Ag3Hg [#221] by the RPA on the rivals' mixture (on r²SCAN's orbitals) => energy above the rivals' mixture by the RPA -17 meV per atom
SiB4O8 [#5] by the RPA on the rivals' mixture (on r²SCAN's orbitals) => energy above the rivals' mixture by the RPA 42 meV per atom
Al3SiCN3 [P3m1] by the RPA on the rivals' mixture (on r²SCAN's orbitals) => energy above the rivals' mixture by the RPA 25 meV per atom